Computed values

MACE-MPA-0 (machine-learned potential) predicts that the neutral sulfur vacancy (VS) in PdGeS (space group No. 29) (24-atom cell, from the pure elements) has a defect formation enthalpy ΔHf of 1.50 eV.